Simulation summary

Formula, Space group, System, expt., Functional, Remark, Result
BaNCSCl, P21/m, -, -, PBEsol, -, average bond length from Cl to its 4 closest atoms 3.147 Å
Bi1 Li2 S4 Sc1 (010) surface, #12, thickness t = 5.7 Å, -, PBEsol, -, VBM depth below vacuum 5.0 eV
ordered Hf0.5Zr0.5O2, #14, -, -, PBEsol, -, directional harmonic mean hole mass ⟨1/m_h*⟩⁻¹ 1.949 m₀
ordered SnSe0.5S0.5, #123, -, -, PBEsol, doubtful: the cell and its end members may not have kept one structure, mixing enthalpy with respect to Fm-3m SnSe and Fm-3m SnS 14.10 meV/atom
GeSi2N4, P21/m, "(010) surface, 4.4 Å film", -, PBE+D3(BJ), -, CBM depth below vacuum 5.2 eV
face-centered cubic elemental ruthenium (111) surface, -, thickness t = 4.4 Å, -, r²SCAN, -, mean density of states in a window of roughly ±0.2 eV centred on E_F 1.279 states/eV per atom
In4 N1 P3, #215, -, -, PBE+D3(BJ), doubtful, mean density of states in a window of roughly ±0.4 eV centred on E_F 0.058 states/eV per atom
zinc-blende aluminium antimonide, -, -, "a = 6.136 Å (zincblende, 298 K), density = 4.26 g/cm³ (300 K)", PBE, -, lattice parameter along the a axis 6.218 Å; ρ_calc 4.109 g/cm³; mean nearest-neighbour (NN) spacing 2.693 Å; average bond length from Al to its 4 closest atoms 2.693 Å
InGaAlAs3, P63mc, "(10-10) surface, 3.5 Å film", -, HSE06@PBE, -, calculated band gap 2.3 eV
Nb6AlIn, Pm-3, "neutral Nb-on-In antisite, 32-atom cell", -, PBEsol, -, mean density of states in a window of roughly ±0.4 eV centred on E_F 1.176 states/eV per atom
Mg3Sc, Pm-3m, "(111) surface, 10.3 Å film", -, PBEsol, -, surface energy γ 0.9 J/m2
alpha-nickel sulphide (11-20) surface, #194, thickness t = 8.5 Å, -, r²SCAN, -, mean density of states in a window of roughly ±0.4 eV centred on E_F 0.730 states/eV per atom
TiSnS4, -, "(110) film, about 8 Å thick (on the ordered crystal's own axes), with Te for the outermost S", -, r²SCAN, -, VBM depth below vacuum 5.7 eV
Zr3C2N, P6322, "(10-10) surface, 9.7 Å film", -, LDA, -, workfunction 3.5 eV
NbW2MoS8, Cm, -, -, r2SCAN+D3(BJ), -, mean density of states in a window of roughly ±0.4 eV centred on E_F 0.213 states/eV per atom
Bi1 Ge2 Sb3 Te8, #8, "sheet, 1 monolayer", -, rev-vdW-DF2, doubtful, VBM depth below vacuum 4.7 eV
ordered Sn0.5Ge0.5O2 (001) surface, #113, thickness t = 6.1 Å, -, RPBE+D3, -, CBM depth below vacuum 6.3 eV
ordered Si0.5Ge0.5 (11-20) surface, #164, "hydrogen-terminated film, 7.9 Å thick", -, HSEsol, -, calculated min. direct gap 2.370 eV
C2 Si1 Ta1, #156, "Si-site Ga (site 1 of 2), 1/8 substitution", -, PBEsol, -, mean density of states in a window of roughly ±0.4 eV centred on E_F 0.220 states/eV per atom
K1 Ni2 Se2, #139, "Ni-site Mg, 1/10 substitution", -, r²SCAN, -, ΔE_sub -1.7 eV
B2 Ru2 Th1, #70, "Ru-site Fe, with 12.5% iron", -, TPSS, -, mean density of states in a window of roughly ±0.4 eV centred on E_F 0.386 states/eV per atom
Ta1 W6, #139, -, -, PBE, -, cell volume per atom 16 Å³/atom
In2 N5 Sc2 Y1 (010) surface, #44, thickness t = 9.2 Å, -, r2SCAN+rVV10, -, CBM depth below vacuum 2.7 eV
hafnium(III) nitride, #194, "neutral N vacancy, in-plane strain: -3% biaxial, plane: (0001), cell size: 36 atoms, μ_Hf at the Hf-rich limit", -, r²SCAN, doubtful: it includes the strain energy of another functional's geometry, E_f 0.2 eV